compound & system & method & remark & result \\
\hline
amorphous mixed oxide of indium, gallium and zinc in the atomic proportions 1:3:6 & Zn atom (bonded to 5 O; 2.29 Å from the defect) at an O vacancy with one H 3.7 Å away (charge -1; as H on metal; the missing O was bonded to 1 Ga and 3 Zn; the metals nearest to the vacant site are Ga at 1.3 Å, Ga at 1.7 Å, Zn at 2.3 Å, Zn at 3.3 Å and Zn at 3.4 Å) & LAK on r2SCAN geometries & such values missed their lab check; a learned potential made the glass; metals trap two of the electrons, and in HSE06 such forms are almost never as stable as charge +1 & ⁶⁷Zn quadrupole coupling constant (C_Q) 18.7 MHz \\
a-GaZnO (Ga:Zn = 1:2) & Zn atom (bonded to 4 O; 2.17 Å from the defect) at an O vacancy (charge +2; the missing O was bonded to 1 Ga and 2 Zn; nearest metals Zn at 2.0 Å, Ga at 2.0 Å, Zn at 2.2 Å, Ga at 3.2 Å and Zn at 3.2 Å) & HSE06 on r2SCAN geometries & such values missed their lab check; a learned potential made the glass; includes a lasting rearrangement of the glass & ⁶⁷Zn quadrupole coupling constant (C_Q) 19.5 MHz \\
a-GaZnO (Ga:Zn = 1:5) & Zn atom (bonded to 4 O; 2.81 Å from the defect) at interstitial H (charge -1; as H on metal; nearest metals Zn at 1.5 Å, Zn at 2.0 Å, Zn at 2.7 Å, Zn at 2.8 Å and Zn at 3.0 Å) & r2SCAN & such values missed their lab check; a learned potential made the glass; usually not the lowest form at this charge & ⁶⁷Zn quadrupole coupling constant (C_Q) -7.4 MHz; asymmetry ηQ of the quadrupole coupling tensor 0.76 \\
a-InZnO (In:Zn = 1:2) & Zn atom (bonded to 4 O; 3.59 Å from the defect) at an O vacancy holding two H (charge +2; as one H on metal and a hydroxyl; the missing O was bonded to 2 In and 1 Zn; nearest metals Zn at 1.9 Å, In at 2.0 Å, In at 2.0 Å, In at 3.2 Å and Zn at 3.9 Å) & HSE06 on r2SCAN geometries & such values missed their lab check; a learned potential made the glass & ⁶⁷Zn quadrupole coupling constant (C_Q) 37.2 MHz \\
a-InZnO (In:Zn = 1:5) & Zn atom (bonded to 4 O at 1.91 to 2.03 Å) (the 3rd highest in coupling of 3 such), undefected host, quenched structure no. 4 & r2SCAN with semicore states & such values missed their lab check; a learned potential made the glass & ⁶⁷Zn quadrupole coupling constant (C_Q) -19.4 MHz \\